Calculated properties

PBEsol on HSE06 geometries predicts that the Mo_{In}–N_{O} pair in cubic indium(III) oxide (charge +1, spin 1/2, on the In site with 6 O at a mean 2.19 Å, about C1 symmetry, nucleus: In with 5 O at 2.16 to 2.19 Å and 1 N at 2.40 Å, 3.31 Å from the atom with the most spin) (remark: not a gapped ground state in this method; the isotropic part lacks core polarization) has a ¹¹⁵In isotropic hyperfine constant of 78.2 MHz and an axial component of the ¹¹⁵In hyperfine tensor, (A∥ − a_iso)/2 of -0.50 MHz.
r2SCAN on HSE06 geometries gives the Se_{P}–V_{In} pair in ZB indium phosphide (charge -1, spin 1/2, about Cs symmetry, nucleus: In with 4 P at 2.54 to 2.57 Å, 2.55 Å from the atom with the most spin, mean of 2 alike) (remark: the isotropic part lacks core polarization; in a test radical the isotropic part was over 25% off the all-electron value) a ¹¹⁵In isotropic hyperfine constant of -89.1 MHz and an axial component of the ¹¹⁵In hyperfine tensor, (A∥ − a_iso)/2 of -2.02 MHz.